- B2 AlPd: MS1 density of electronic states g(E) within roughly 0.2 eV on either side of the Fermi level 0.309 states/eV per atom, mean carrier speed at the Fermi energy 10.01 10⁵ m/s
- CGe4Si7 [P3m1, No. 156]: PET-MAD-S 1.6 (machine-learned potential) formation enthalpy 0.21 eV per atom
- AgAlBr3H [P1, No. 1]: SCAN+rVV10 electron effective mass 1.20 m0
- AsCd2Cs4Mg2Sb3 [Fmm2, No. 42], at 2 GPa: r2SCAN volume 32.8 Å^3/atom
- Pb3P2Se6 [P-3]: PBEsol volume 27.8 Å^3/atom
- S8SnTi2Zr [P2/m, No. 10]: rev-vdW-DF2 formation enthalpy -1.23 eV per atom
- AlMgTe4Tl [I-4, No. 82], on the lattice of MgInAlTe4: PBEsol Hill shear modulus 14.66 GPa, aggregate Young's modulus Y (VRH) 37.47 GPa, second-order elastic constant C11 39.26 GPa, second-order elastic constant C12 21.99 GPa, second-order elastic constant C13 22.43 GPa
- Ba2La2O12W2Zn [R-3, No. 148]: CHGNet 0.3.0 (machine-learned potential) second-order elastic constant C44 31.94 GPa, polycrystalline Poisson's ratio ν (Hill average) 0.326, isotropic aggregate VP 4.254 km/s, polycrystalline shear wave velocity 2.162 km/s, Debye temperature from elastic wave velocities 298.1 K